Computed values

With r2SCAN, we obtain for B on Mg's site next to Sc on Mg's site in MgO (Fm-3m) (charge 0, C1 symmetry, local vibrational mode: the 2nd highest of 2, an asymmetric O-B-O stretch) a share of the mode's kinetic energy (on the defect's B) of 0.50, a share of the mode's kinetic energy (on an O 1.50 Å from the defect's B) of 0.13, a share of the mode's kinetic energy (on an O 1.47 Å from the defect's B) of 0.08, a share of the mode's kinetic energy (on a Mg 2.50 Å from the defect's B) of 0.03 and an angle of the motion from a ⟨110⟩ direction (for the defect's B) of 16 degrees.